{"compound": "BiAsO3", "space_group": "P21/c", "method": "r2SCAN, of the electrons alone, at long wavelengths", "birefringence Δn": 0.098, "refraction index": 2.243}